DFT results

Calculations on W2SSe3 [P21/m] with DFT (LDA) (remark: doubtful: it includes the strain energy of another functional's geometry) yield a total energy with respect to the Pmn21-ordered phase of -0.168 meV/atom.
With DFT (LDA), we obtain for orthorhombic ordered In0.5Ga0.5As [Pmm2] a total energy with respect to the Pmn21-ordered phase of 6.991 meV/atom.
Calculations on W2S3Se [Pmm2] with hybrid DFT (HSE06) (remark: doubtful: it includes the strain energy of another functional's geometry) yield a total energy with respect to the Pmn21-ordered phase of 1.243 meV/atom.
With optB88-vdW, we obtain for monoclinic ordered GeS0.5Se0.5 [P2_1/m] a total energy with respect to the Pmn21-ordered phase of -1.548 meV/atom.
With r²SCAN+D3(BJ), we obtain for orthorhombic Ga3PAs2 [Pmm2] (remark: doubtful: it includes the strain energy of another functional's geometry) a total energy with respect to the Pmn21-ordered phase of 0.487 meV/atom.
Calculations on orthorhombic ordered In0.5Ga0.5P [Amm2] with DFT (PBEsol) yield a total energy with respect to the Pmn21-ordered phase of 10.10 meV/atom.